According to HSE06, NbSnPt2Se8 [P2/m] has a theoretical bandgap of 0.0 eV.
At the PBEsol level, Ba2CaMoO6 [C2/m] shows a formation enthalpy of -2.8 eV per atom.